Computed values

Formula	Space group	Case	Theory	Result
Pb2O3	P21/c	at 300 K	r²SCAN	cubic force at classical thermal amplitudes (% of harmonic) 18; 100 × τ_4ph⁻¹/τ_total⁻¹ for heat-carrying modes 9; percent of lattice heat conduction due to interband phonon tunneling 19
Mo1 Zn7	Fm-3m, #225	-	r²SCAN	Mo root mean square displacement (1D RMSD) at 0 K 0.034 Å; Zn root mean square displacement (1D RMSD) at 0 K 0.047 Å